titanium monoaluminide in P4/mmm, free-standing [001] nanowire (d = 0.78 nm), indices of the four-atom cell, 12 atoms per repeat, as Al6Ti6 by RPBE on rescaled r²SCAN geometries → density of states at the Fermi level 0.597 states/(eV atom)